Calculated properties

When substitutional As on the Si site at the Si-terminated NiSi2(111)/Ta-terminated WC-type TaN(0001) coincidence interface (one solute per 0.88 nm² of interface, lattice-matched at 7:12 surface cells with a 10.9° twist, mismatch strain of -1% and -1% taken up by TaN) is calculated with PBEsol (remark: the same calculation in r2SCAN missed its lab check; an idealized interface, with no sites tried inside the TaN; the conductor would break within itself first), the Rice-Wang change in the work of separation per solute atom (negative if embrittling) (solute on the TaN fracture surface) is -1.98 eV. We ran r2SCAN+rVV10 on r2SCAN geometries on one impact of a neutral 25 eV Ar atom on a-Al2O3 with F (reconstructed) (polar angle 0°, aim offset 0.1 Å from the middle of the largest open gap between the top atoms, incoming line 0.39 Å from Al (1.4 Å below top) and 1.55 Å from O (0.9 Å below top), 0 K substrate, at the moment the projectile feels the largest force) (remark: not checked against measurements; one trajectory, not a mean; a learned potential made the glass) and found that its potential energy (relative to the slab at rest and the projectile far away) is 13.37 eV. When an O atom (bonded to 2 In and 1 Ga; 2.47 Å from the defect) at interstitial H (charge +1; as a hydroxyl; nearest metals In at 2.6 Å, In at 2.7 Å, In at 2.7 Å, In at 3.0 Å and In at 3.1 Å) in a-In–Ga–Zn–O with cation ratio In:Ga:Zn = 4:1:1 is calculated with LAK on r2SCAN geometries (remark: such values missed their lab check; a learned potential made the glass), the quadrupole coupling C_Q of ¹⁷O is 3.26 MHz. When F on O's site in amorphous In-Ga-Zn oxide (In:Ga:Zn = 1:4:1) (at an O site originally bonded to Ga at 1.82 Å, Ga at 2.03 Å, Ga at 2.18 Å, In at 2.34 Å, Fermi level at the conduction band minimum, against ½F2 and ½O2) is calculated with HISS (remark: a learned potential made the glass; not checked against measurements; one site in one model), the formation energy (charge +1) is 0.19 eV and the formation energy (charge -1) is 0.07 eV. When the reaction Ir(EtCp)* + O* → Ir* + cyclo[C(CH2CH3)(O)CHCHCHCH]* on Ir(100) is calculated with r2SCAN+rVV10//rev-vdW-DF2 (remark: the same calculation in rev-vdW-DF2 missed its lab check; only an estimate, as no saddle converged), the activation barrier from the separately adsorbed reactants is 2.88 eV. When the gas-phase reaction MoOCl3F + HF → MoOCl2F2 + HCl is calculated with transition-state theory with Eckart tunneling on PW6B95-D3(BJ)//ωB97X-D3(BJ) (remark: the same calculation in ωB97M-V missed its lab check on rates), the log10 of the rate constant in cm³ molecule⁻¹ s⁻¹ (100 °C, high-pressure limit) is -18.0, the log10 of the rate constant in cm³ molecule⁻¹ s⁻¹ (200 °C, high-pressure limit) is -17.0, the log10 of the rate constant in cm³ molecule⁻¹ s⁻¹ (300 °C, high-pressure limit) is -16.4 and the log10 of the rate constant in cm³ molecule⁻¹ s⁻¹ (400 °C, high-pressure limit) is -15.9. When the intermediate in the aqueous cleavage of the Sc-O bond of ScF2(H2O)-OSc(OH)2(H2O) (a cluster model of Sc2O3) by HF (3 further explicit waters, etchant at 1 mol/L, a path on which the metal first binds the new group; at this point: with the bond whole and a new group other than water on the metal) is calculated with ωB97M-V/SMD//B3LYP-D4, the Sc-O Wiberg bond order (bond to the leaving group) is 0.40. When Ge on Si's site near the interface of HfO2/SiO2 on Si(001) (first SiO2/a-HfO2 interface (no. 2), 0.2 Å inside the HfO2, site coordination 4 O) is calculated with TASK (remark: one site in one model; shallow levels aren't counted), the stable charge across the gap of Si is 0.00 e. We ran rev-vdW-DF2 on CH3CH2I(ads) → CH2CH2I(ads) + H(ads) on Ru(0001) at a PhEt precoverage of 1.3 nm⁻² (1.59 nm² cell, PhEt: ethylbenzene) (remark: this method missed its lab check on clean surfaces' barriers; any barrier to entering the layer is left out; a reactant or product has no intact minimum; further bonds break past the saddle) and found that its energy of the transition state relative to the gas-phase reactant is -1.10 eV. We ran RPBE//rev-vdW-DF2 on SiH3SiHSiH3 at Ni-terminated Ni2Si(100) (δ phase, b < a < c axis convention) precovered by 13.4 Si per nm² (simulation cell of 1.05 nm² in the surface plane) (remark: the same calculation in rev-vdW-DF2 missed its lab check on clean surfaces; the surface itself rearranges) and found that its formation energy (against SiH4(g) and H2(g)) is -0.34 eV. When a surface O atom (bonded to O and 4 La; 2.2 Å below the adsorbate-free surface's top heavy atom) beside reacted ClF3 (split into ClF (on La) and 2 × F (on La)) on clean hexagonal La2O3(0001) (θ = 0.83 nm⁻²) is calculated with r2SCAN on r2SCAN+rVV10 geometries (remark: other products may be lower; a little less sure, as it converged slowly), the Bader charge of O (with the core hole, counting its charge) is -0.44 e. We ran rev-vdW-DF2 on solid Cr(C11H11)2 (C11H11 has SMILES Cc1ccc(C)[c-]2cccc12) (molecular crystal, space group No. 9 (Cc), 4 formula units per primitive cell) (remark: this method missed its lab check on differences between like compounds; this functional's sublimation energies depend on the pseudopotentials) and found that its static sublimation energy (no vibrations) is 126.7 kJ/mol, its sublimation enthalpy at 298 K (estimated as the static energy minus 2RT) is 121.7 kJ/mol, its energy to separate the crystal into unrelaxed molecules is 129.1 kJ/mol and its energy change of a free molecule on relaxing from its shape in the crystal is -2.4 kJ/mol. We ran r2SCAN+rVV10 on the reaction In-O + HF → In-F + H-O of one molecule with one In-O bond in non-crystalline InGaZnO4 (at one 2.2 Å bond picked for a low transition state, with the attacked In bonded to 5 O, and the leaving O to 2 Zn and 2 In at angles of 103°, 104° and 105° to the bond, in the product) (remark: a learned potential made the glass; other bonds change too; the molecule falls apart with no barrier) and found that its distance from the attacked In to the leaving O is 4.20 Å, its distance from the attacked In to the molecule's F is 2.14 Å, its distance from the molecule's F to the transferred H is 3.50 Å and its distance from the leaving O to the transferred H is 0.98 Å. We ran PBEsol on the band of the rock of CH2 bonded to C and N (mixed with the rock of CH3 bonded to C; the lower in wavenumber of 2 such; one mode per cell) at the reacting site before the step N-Hf(NH2)(NEtMe)2* + NH3 → N-Hf(NH2)2(NEtMe)* + HNEtMe (earlier: Hf(NEtMe)4 binds at N-H and loses NEtMe as HNEtMe, then NH3 replaces the grafted group's NEtMe with NH2, releasing HNEtMe) on NH2/NH-terminated β-Si3N4(0001) (6.0 NH2 nm⁻², 6.0 NH nm⁻²) (lateral cell size 1.5 nm²) (remark: such values missed their lab check in r2SCAN+rVV10) and found that its harmonic wavenumber is 770 cm-1. We ran r2SCAN ΔSCF on Sn on Hf's site next to interstitial N in monoclinic HfO2 (P21/c) (charge +1, atom: N with 2 O at 1.46 to 1.52 Å and 2 Hf at 2.15 to 2.43 Å, part of the defect) (remark: such values missed their lab check) and found that its core-level N 1s binding-energy shift (relative to N on O's site at charge -1) is 5.54 eV, its initial-state part of the N 1s shift (relative to N on O's site at charge -1) is 4.96 eV and its final-state (screening) part of the N 1s shift (relative to N on O's site at charge -1) is 0.58 eV. We ran HSE06 ΔSCF on r2SCAN geometries on the C_As–H_i center in cubic AlAs (charge -2, atom: As with 4 Al at 2.44 to 2.74 Å, 3.8 Å from the defect) (remark: such values missed their lab check; one k-point can split like atoms by about 0.3 eV) and found that its core-level As 3d binding-energy shift (relative to the perfect crystal) is -0.89 eV.